Calculated properties

Task: estimate the r2SCAN+rVV10 result for one NH3 molecule in amorphous organosilicate dielectric (SiCOH) averaging 0.33 methyl groups per silicon atom (simulated as Si30C10O55H30) (diffusion bottleneck in a single cell, its center 1.11 Å from the closest atom of the guest-free glass, closest contact d(H···H) = 2.08 Å) (remark: not checked against measurements; the glass is a bond-switching model; a lower path may be missing; the top is approximate, as no saddle converged).
Answer: E_a for permeation (highest transition state on the easiest route through the glass vs. the free gas) 0.23 eV, activation energy for diffusion, from the most stable site to the top of the easiest path through the glass 0.77 eV and ΔZPE (permeation barrier) 0.08 eV

Task: estimate the r2SCAN+rVV10 result for one CO molecule in vitreous TiSi2O6 (at one cell's bottleneck, in a ring of 3 Ti, 3 Si and 6 O atoms, centred 2.06 Å from the nearest atom of the undisturbed glass, closest contact C to O 2.52 Å) (remark: not checked against measurements; a learned potential made the glass).
Answer: E_a for permeation (highest transition state on the easiest route through the glass vs. the free gas) 0.96 eV, activation energy for diffusion, from the most stable site to the top of the easiest path through the glass 1.29 eV and ΔZPE (permeation barrier) 0.06 eV

Q: What does r2SCAN+rVV10 give for one N2 molecule in amorphous MgAl2O4 (at one cell's bottleneck, centred 1.59 Å from the nearest atom of the undisturbed glass, closest contact N to Mg 2.17 Å) (remark: not checked against measurements; a learned potential made the glass; bonds of the glass change; what the saddle joins is unconfirmed; a lower path may be missing; the top is approximate, as no saddle converged)?
A: The E_a for permeation (highest transition state on the easiest route through the glass vs. the free gas) is 3.79 eV, the activation energy for diffusion, from the most stable site to the top of the easiest path through the glass is 3.33 eV and the ΔZPE (permeation barrier) is 0.06 eV.

Q: What does PBE0-D3(BJ) on r2SCAN+rVV10 geometries give for one N2 molecule in vitreous Ga2O3 (at one cell's bottleneck, in a ring of 6 Ga and 6 O atoms, centred 1.78 Å from the nearest atom of the undisturbed glass, closest contact N to O 2.30 Å) (remark: not checked against measurements; a learned potential made the glass; bonds of the glass change; for the intact gas, which may also react with the glass; one of the path's saddles is unconfirmed, so the barrier may be too low; a lower path may be missing)?
A: The E_a for permeation (highest transition state on the easiest route through the glass vs. the free gas) is 4.47 eV and the activation energy for diffusion, from the most stable site to the top of the easiest path through the glass is 4.22 eV.

Q: What does rev-vdW-DF2 on r2SCAN+rVV10 geometries give for one triplet O2 molecule in vitreous Y2O3 (at one cell's bottleneck, in a ring of 4 Y and 4 O atoms, centred 1.74 Å from the nearest atom of the undisturbed glass, closest contact O to O 2.08 Å) (remark: not checked against measurements; a learned potential made the glass; the search can miss sites where the gas takes an electron or reacts; for the intact gas, which may also react with the glass; the gas is partly an ion, which semilocal DFT favours; some of the gas's spin passes to the glass; the barrier is only a lower bound for its path)?
A: The E_a for permeation (highest transition state on the easiest route through the glass vs. the free gas) is 1.38 eV and the activation energy for diffusion, from the most stable site to the top of the easiest path through the glass is 1.48 eV.

Q: What does rev-vdW-DF2 on r2SCAN+rVV10 geometries give for one He atom in vitreous GeSe2 (at the bottleneck of one simulation cell, centered 2.31 Å from the nearest atom of the unperturbed glass, shortest guest–host contact He···Se 2.67 Å) (remark: not checked against measurements; a learned potential made the glass)?
A: The E_a for permeation (highest transition state on the easiest route through the glass vs. the free gas) is 0.37 eV and the activation energy for diffusion, from the most stable site to the top of the easiest path through the glass is 0.40 eV.

Task: estimate the r2SCAN+rVV10 result for one HCl molecule in vitreous GeS2 (at the bottleneck of one simulation cell, centered 2.37 Å from the nearest atom of the unperturbed glass, shortest guest–host contact H···S 2.01 Å) (remark: not checked against measurements; a learned potential made the glass; for the intact gas, which may also react with the glass).
Answer: E_a for permeation (highest transition state on the easiest route through the glass vs. the free gas) 0.33 eV, activation energy for diffusion, from the most stable site to the top of the easiest path through the glass 0.69 eV and ΔZPE (permeation barrier) 0.04 eV

Q: What does PBE0-D3(BJ) on r2SCAN+rVV10 geometries give for one H2 molecule in vitreous La2Si2O7 (at one cell's bottleneck, in a ring of 3 La, 2 Si and 5 O atoms, centred 1.97 Å from the nearest atom of the undisturbed glass, closest contact H to O 1.99 Å) (remark: not checked against measurements; a learned potential made the glass; bonds of the glass change; the barrier is only a lower bound for its path; a lower path may be missing)?
A: The E_a for permeation (highest transition state on the easiest route through the glass vs. the free gas) is 0.97 eV and the activation energy for diffusion, from the most stable site to the top of the easiest path through the glass is 1.23 eV.

Q: What does rev-vdW-DF2 on r2SCAN+rVV10 geometries give for one H2 molecule in vitreous Y2Si2O7 (at one cell's bottleneck, in a ring of 2 Y, 3 Si and 5 O atoms, centred 1.72 Å from the nearest atom of the undisturbed glass, closest contact H to O 2.18 Å) (remark: not checked against measurements; a learned potential made the glass)?
A: The E_a for permeation (highest transition state on the easiest route through the glass vs. the free gas) is 1.18 eV and the activation energy for diffusion, from the most stable site to the top of the easiest path through the glass is 1.21 eV.

Task: estimate the r2SCAN on r2SCAN+rVV10 geometries result for one Ar atom in vitreous SnO2 (at the bottleneck of one simulation cell, centered 1.53 Å from the nearest atom of the unperturbed glass, shortest guest–host contact Ar···O 2.51 Å) (remark: not checked against measurements; a learned potential made the glass; bonds of the glass change; what the saddle joins is unconfirmed; a lower path may be missing; the top is approximate, as no saddle converged).
Answer: E_a for permeation (highest transition state on the easiest route through the glass vs. the free gas) 5.71 eV and activation energy for diffusion, from the most stable site to the top of the easiest path through the glass 3.21 eV

Task: estimate the r2SCAN+rVV10 result for one Kr atom in OSG network (SiCOH) of composition Si22C22O33H66 with as many CH3 groups as silicon atoms (at the bottleneck of one simulation cell, centered 1.68 Å from the nearest atom of the unperturbed glass, shortest guest–host contact Kr···H 2.71 Å) (remark: not checked against measurements; the glass is a bond-switching model; the gas only turns or shifts at the saddle; the top is approximate, as no saddle converged).
Answer: E_a for permeation (highest transition state on the easiest route through the glass vs. the free gas) 0.36 eV, activation energy for diffusion, from the most stable site to the top of the easiest path through the glass 0.58 eV and ΔZPE (permeation barrier) 0.01 eV

Task: estimate the PBE0-D3(BJ) on r2SCAN+rVV10 geometries result for one H2O molecule in carbon-doped oxide (SiCOH) with two CH3 for every three Si (amorphous Si27C18O45H54 model) (at one cell's bottleneck, in a ring of 12 Si and 12 O atoms, centred 2.22 Å from the nearest atom of the undisturbed glass, closest contact H to H 1.95 Å) (remark: not checked against measurements; the glass is a bond-switching model; a lower path may be missing).
Answer: E_a for permeation (highest transition state on the easiest route through the glass vs. the free gas) 0.17 eV and activation energy for diffusion, from the most stable site to the top of the easiest path through the glass 0.59 eV